DFT results

Zr₄Ti₂VBi (space group Amm2) by DFT (r2SCAN) => density 7.272 g/cm³, mean distance to the nearest neighbour 2.930 Å, lattice constant a 3.875 Å, lattice constant b 9.119 Å, lattice constant c 9.312 Å, mean distance from the V site to its 14 nearest neighbours 3.163 Å
ordered Hf₀.₅Zr₀.₂₅Ti₀.₂₅O₂ (space group P4̄2m), (001) biaxial strain, ε = +0.5% by r²SCANh => calculated smallest direct gap 4.834 eV
ordered In₀.₂₅Al₀.₇₅As₀.₅P₀.₅ (space group P3m1), uniaxially strained by -1% along [112̄0] by hybrid DFT (HSE06) => volume 22.8 Å³ per atom
C22H10Cl4N2 (space group P-1), at 3 GPa by optB88-vdW => electron effective mass 1.46 electron masses